Simulation summary

formula	symmetry	theory	result
C32H26N2	P-1	r2SCAN+rVV10 shifted to the HSE06 gap	index of refraction at 589 nm along a principal axis tilted 51° from a 1.75; index of refraction at 589 nm along a principal axis tilted 55° from a 1.95; principal refractive index at 589 nm (axis inclined 35° to c) 2.20
C30H30Dy2N2O16	P-1	r2SCAN+rVV10 shifted to the HSE06 gap	principal refractive index at 589 nm (axis inclined 43° to c) 1.73; refractive index at 589 nm nearly normal to the bc plane 1.75; refractive index at 589 nm in a direction 16° from the b axis 1.79
O9Si3SnSr	P-6c2	r2SCAN shifted to the HSE06 gap	ordinary index n_o at 589 nm (E ⊥ c) 1.64; refractive index along the c axis at 589 nm 1.62
ordered TiBr0.5Cl1.5	Pmn21	r2SCAN+U+rVV10 shifted to the HSE06 gap	real part of the refractive index for E ∥ a at 589 nm 2.07; n_b(589 nm) 2.00; refractive index along the c axis at 589 nm 1.86
C6H5BrN2	P21/c	r2SCAN+rVV10 shifted to the HSE06 gap	index of refraction at 589 nm along a principal axis tilted 28° from a 1.69; n_b(589 nm) 1.98; principal refractive index at 589 nm (axis inclined 57° to c) 2.11
C3KN5O4	P21/c	r2SCAN shifted to the HSE06 gap	principal refractive index at 589 nm (axis inclined 29° to c) 1.93; n_b(589 nm) 2.17; index of refraction at 589 nm along a principal axis tilted 37° from a 2.42
H4KMgRb	Cmcm	r2SCAN shifted to the HSE06 gap	real part of the refractive index for E ∥ a at 589 nm 1.76; n_b(589 nm) 1.75; refractive index along the c axis at 589 nm 1.76
C7H9CuNO7P2	P-1	r2SCAN+rVV10 shifted to the HSE06 gap	index of refraction at 589 nm along a principal axis tilted 43° from a 1.68; refractive index at 589 nm in a direction 25° from the b axis 1.82; principal refractive index at 589 nm (axis inclined 29° to c) 1.84